Computed values

| compound | symmetry | system | functional | remark | result |
|---|---|---|---|---|---|
| monoclinic Ti3RhCo4Ir4 intermetallic | P2/m | - | DFT (LDA) | doubtful: it includes the strain energy of another functional's geometry | energy of mixing from Ti3RhCo8 and Ti3RhIr8 in the P2/m structure 12.90 meV/atom |
| LaCuZnGa2 | I-4m2 | - | PET-MAD-S 1.6 (machine-learned potential) | - | elastic constant C44 42.86 GPa; Poisson's ratio (Hill average) 0.290; longitudinal speed of sound in a polycrystal 4.266 km/s; transverse speed of sound in a polycrystal 2.321 km/s; elastic Debye temperature 290.4 K |
| Ba2La2ZnW2O12 | R-3 | Ta substituting for W, 1 in 4 | BEEF-vdW | - | net spin moment of the cell 0.990 μB; largest spin moment on one atom 0.123 μB |
| monoclinic HfZr2TaSe8 (hafnium zirconium tantalum selenide) | C2/m | - | r²SCAN+D3(BJ) | - | lattice constant a 25.57 Å; lattice constant b 3.691 Å; lattice constant c 6.409 Å |
| Li2SrPH | Cmcm | - | DFT-r2SCAN | - | formation energy -0.87 eV per atom |
| orthorhombic Y2GaAu intermetallic | Amm2 | - | SCAN+rVV10 | - | volume 23.2 Å³ per atom |
| monoclinic La3AgO6 (lanthanum silver oxide) | P2/m | - | r²SCAN+D3(BJ)-ATM | doubtful | mean electron effective mass 1.49 electron masses |
| LaScZn4 | F-43m | neutral Sc-on-La antisite, 24-atom cell | r²SCAN+SOC | - | density of states within about 0.4 eV of the Fermi level 0.675 states/eV per atom |
| double perovskite strontium nickel tungstate | I4/m | substitutional Zn on the Ni site (Zn_Ni), 1 out of 4 | DFT-PBEsol | - | substitution energy -1.45 eV |
| BaPd2Au | R-3m | (11-20) surface, 4.6 Å film | SCAN+rVV10 | doubtful: it includes the strain energy of another functional's geometry | surface energy 1.16 J/m² |
| trigonal Cu3Ru3NbIr intermetallic | P3m1 | - | DFT-PBEsol | - | formation energy 0.02 eV per atom |
| Sc2CuGe2 | C2/m | - | DFT-r2SCAN | - | density of states within about 0.4 eV of the Fermi level 0.534 states/eV per atom |
| trigonal Al2Ga4PSb5 | P3m1 | substitutional Ge on the Ga site (Ge_Ga) (site 4 of 4), 1 out of 12 | DFT (LDA) | doubtful | net spin moment of the cell 0.000 μB; largest spin moment on one atom 0.000 μB |
| LiAgAl2S4 | I-4 | P substituting for S, 1 in 16 | r²SCAN+D3(BJ)-ATM | - | net spin moment of the cell 1 μB; largest spin moment on one atom 0.370 μB |
| rhombohedral MgZnAl4O8 (magnesium zinc aluminum oxide) | R3m | substitutional S on the O site (S_O) (next to 2 Al, 1 Mg and 1 Zn), 1 out of 16 | LC-ωPBE | - | calculated widest gap near the Fermi level 9.370 eV; calculated gap between filled and empty levels 9.370 eV |
| rhombohedral LaZr4Se8 (lanthanum zirconium selenide) | R-3m | substitutional Te on the Se site (Te_Se) (3-fold site), 1 out of 16 | DFT-r2SCAN | - | density of states within about 0.4 eV of the Fermi level 0.429 states/eV per atom |
| LaMn2Rh3 | P6/mmm | - | r²SCAN+rVV10 | - | density of states within about 0.4 eV of the Fermi level 0.666 states/eV per atom; spin polarisation near the Fermi level 10.98 %; largest spin moment on one atom 3.718 μB |
| trigonal Sr2Cu3Al6 intermetallic | P31m | neutral Al-on-Cu antisite defect (Al_Cu), 33 atoms per supercell | DFT-r2SCAN | - | density of states within about 0.4 eV of the Fermi level 0.398 states/eV per atom |
| orthorhombic Mg3ZnSn2O8 (magnesium zinc tin oxide) | Imm2 | neutral Mg self-interstitial (Mg_i), 28-atom simulation cell, with respect to the elemental phases | DFT-r2SCAN | - | formation energy 2.06 eV |
| Ni3Sn-type InNi3 | - | substitutional Cd on the In site (Cd_In), 1 out of 6 | rVV10 | doubtful: it includes the strain energy of another functional's geometry | substitution energy 0.67 eV |
| rhombohedral platinum disulfide (PtS2) | R-3m | 2D sheet, 1-layer | TASK | - | ionization potential 6.63 eV |
| Ta2NbB6 | P-31m | Pb substituting for Ta, 1 in 6 | DFT-HSE06 | - | density of states within about 0.4 eV of the Fermi level 0.282 states/eV per atom |
| Ti2Ru3Ga | P-3m1 | Ge substituting for Ga, 1 in 6 | PET-OMat-S (machine-learned potential) | - | substitution energy -0.41 eV |
| Cs2CdAsH | P21/m | - | PET-OMat-S+D3(BJ) (machine-learned potential) | - | formation energy -0.30 eV per atom |